body-centered cubic W, substitutional Na atom, 1 in 32 | SOGGA11 (remark: doubtful: it includes the strain energy of another functional's geometry) | substitutional energy 4.12 eV
tetragonal ZnIn$_2$SnAs$_4$ (I-42m, No. 121), substitutional Au on the Zn site, 1 in 4 | OFR2 (remark: doubtful: it includes the strain energy of another functional's geometry) | substitutional energy 1.17 eV
monoclinic Cu$_2$I$_3$ (Cc, No. 9), substitutional Hg on the Cu site (site 2 of 2), 1 in 12 | DFT-r2SCAN | substitutional energy -0.30 eV
rhombohedral Ta$_2$W$_5$ (R-3m, No. 166), substitutional Hf on the W site (next to 4 Ta and 4 W), 1 in 20 | AM05 (remark: doubtful: it includes the strain energy of another functional's geometry) | substitutional energy 0.67 eV